Calculated properties

1. aqueous half-reaction [VOF(OH)2] + H2O + e⁻ ⇌ [VOF(OH)2(H2O)]⁻: r²SCAN-D4/SMD//B3LYP-D4 with no outer waters and a literature proton hydration energy (remark: the same calculation in ωB97M-V/SMD missed its lab check; the method's mean absolute error on like measurements is 0.26 V) standard redox potential (vs. SHE) -0.21 V
2. half-reaction [WO₂F(OH)(H₂O)₂](aq) + H⁺(aq) + e⁻ ⇌ [WOF(OH)₂(H₂O)₂](aq): r²SCAN-D4/SMD//B3LYP-D4 with no outer waters (remark: the same calculation in ωB97M-V/SMD missed its lab check; the method's mean absolute error on like measurements is 0.26 V) standard redox potential (vs. SHE) -0.84 V